Calculations on MgIn$_2$Se$_4$ [P$\bar{1}$] with r2SCAN+rVV10 shifted to the HSE06 gap yield a static refractive index n(0) of 2.52, an optical permittivity ε$_{opt}$ of 6.36, an index of refraction n for 589 nm light of 2.83, an optical birefringence (λ → ∞) of 0.087, a birefringence (λ = 589 nm) of 0.177 and a photon energy hν at the 1 per micron onset of direct absorption of 2.06 eV.